formula, space group, case, theory, lattice thermal conductivity along the a axis within a single 100 nm grain [W/(m·K)], b-axis κph within one 100 nm crystallite [W/(m·K)], "single-grain lattice thermal conductivity κl (c axis, 100 nm grain) [W/(m·K)]"
ZnRaAsF, "P4/nmm, no. 129", at 300 K, r²SCAN, 2.9, 2.9, 1.4
BiYO4, "C2/c, no. 15", at 300 K, r²SCAN, 3.5, 2.3, 3.4
Fe2CaO4, "Cmcm, no. 63", at 600 K, r²SCAN+U, 3.2, 2.7, 2.7
CaNiCoF6, P42nm, at 300 K, r²SCAN+U, 3.0, 3.0, 4.2
SnIn2ZnAs4, "I-42m, no. 121", at 300 K, r²SCAN+rVV10, 5.9, 5.9, 5.5
AlScBa2Te5, "Cmc2_1, no. 36", at 300 K, r²SCAN+rVV10, 2.1, 0.44, 0.70
orthorhombic K3SbS4, -, at 300 K, r²SCAN+rVV10, 0.38, 0.42, 0.46
Ba2PrRuO6, C2/m, at 300 K, r²SCAN, 1.7, 1.7, 1.8
PdGeSe3, "C2/m, no. 12", at 600 K, r²SCAN+rVV10, 0.41, 7.0, 0.43
NbRhCa2O6, "P2_1/c, no. 14", at 600 K, r²SCAN, 3.4, 3.1, 3.2
BaZnCr2O8, R-3, at 300 K, r²SCAN, 1.8, 1.8, 1.2
La2SiO5, "C2/c, no. 15", at 600 K, r²SCAN, 1.2, 0.95, 1.1
WO(P2O7), C2/m, at 300 K, r²SCAN+rVV10, 0.92, 5.5, 4.0
RhFe2Ba3O9, "P6_3mc, no. 186", at 300 K, r²SCAN+U, 2.5, 2.5, 2.0
CaSiP2, "P4_12_12, no. 92", at 600 K, r²SCAN, 1.2, 1.2, 0.91
VCl3, "P-1, no. 2", at 600 K, r²SCAN+U+rVV10, 2.4, 2.3, 0.90
Sc2Te3, "C2/m, no. 12", at 600 K, r²SCAN+rVV10, 1.6, 1.4, 1.2
3R-WSe2, -, at 600 K, r²SCAN+rVV10, 15, 15, 0.52
TaBaSbO6, "P-31c, no. 163", at 600 K, r²SCAN, 2.4, 2.4, 1.1
SnMnCu2Te3S, "Cm, no. 8", at 300 K, r²SCAN+rVV10, 2.9, 2.5, 2.4
Al5C3N, "P6_3/mmc, no. 194", at 600 K, r²SCAN, 7.2, 7.2, 5.7
RhZnCuO4, "Imma, no. 74", at 300 K, r²SCAN, 8.5, 12, 8.8
TeSe, "P1, no. 1", at 300 K, r²SCAN+rVV10, 1.0, 0.90, 1.8
TaLi4N3, "Ibca, no. 73", at 600 K, r²SCAN, 3.1, 2.6, 2.5